Simulation summary

We ran r2SCAN on tetragonal Hf2Bi [I4/mmm] and found that its states at Fermi level with spin-orbit coupling is 0.64 per eV per atom.
We ran r²SCAN+rVV10 on a random alloy of Pb0.25Mn0.75S [Fm-3m] and found that its net spin moment is 0.00 μB/atom.
When rhombohedral Ti3RuTe6 [R-3] is calculated with r2SCAN, the Curie temperature is 151 K.
When interstitial H (H(i)) in a-O0.7143Nb0.2857 (averaged over sites) is calculated with HSE06 (remark: this method failed its lab check; a learned potential made the glass; the carrier often lies away from the defect), the transition level above valence band (0/-1) is 3.99 eV, the transition level below conduction band (0/-1) is 0.32 eV, the transition level above valence band (+1/-1) is 3.99 eV and the transition level below conduction band (+1/-1) is 0.32 eV.
We ran r²SCAN+U on orthorhombic EuZrSe3 [Pnma] and found that its Curie Weiss temperature is 2.4 K.
We ran r2SCAN on the 197Au Mössbauer effect in cubic Ti6PdAu [Pm-3] and found that its quadrupole splitting (Au) is -0.05 mm/s, its field gradient Vzz (Au) is -0.51 ×10²¹ V/m² and its field gradient's asymmetry (Au) is 0.00.
We ran r²SCAN+U on EuInBr3 [Cmcm] and found that its Curie Weiss temperature is 2.0 K.
We ran r2SCAN on Y5Ir2Au [I4/mcm] and found that its quadrupole coupling size (Au) is 11.1 MHz and its highest NQR line (Au) is 5.53 MHz.
We ran r²SCAN + spin-orbit coupling on Ti2Co2Pt [P4/mbm] and found that its orbital moments (spins along c, Co) is 0.038 μB.
We ran r²SCAN with HSE06 band edges on W on V's site in β-AgVO3 [Cm] (site 2a at 0.42 0 0.64, in equilibrium with the phases into which the crystal would decompose) (remark: further charges may be stable) and found that its formation energy with Fermi level at valence band top (charge +1) is -1.20 eV and its formation energy with Fermi level at valence band top (charge 0) is 1.17 eV.
When p-type transport in δ-BiB3O6 is calculated with r²SCAN + spin-orbit coupling, the Seebeck coefficient at 900 K (doping 1e+18 per cm³) is 819 μV/K, the Seebeck coefficient at 900 K (doping 1e+19 per cm³) is 621 μV/K, the Seebeck coefficient at 900 K (doping 1e+20 per cm³) is 422 μV/K and the Seebeck coefficient at 900 K (doping 1e+21 per cm³) is 225 μV/K.
We ran HSE06 on triclinic C44H28LiN4 [P-1] and found that its calculated least direct gap is 0.84 eV.
We ran r2SCAN on hexagonal Hf3MnAl3Si2 [P-62m] (remark: With all its spins parallel, the crystal lies 39 meV per spin above this order in r2SCAN, which is far less than in the model. So its spins don't follow the model, and none of these values can be relied on) and found that its mean spins with what they induce (Mn) is 1.06 μB.
We ran r2SCAN on tetragonal BaLaMg2 [P4/mmm] and found that its elastic constant (C33) is 35.9 GPa.
When a-Al0.7Nd0.3O1.5 on a WS2 monolayer substrate is calculated with r²SCAN with hybrid band edges (remark: a learned potential made the glass; this method failed its lab check; 4f levels left out), the electron barrier is 2.778 eV.
We ran r²SCAN shifted to the HSE06 gap on Li3RhH4 [Cmcm] and found that its direct absorption at 589 nm is 28 per μm.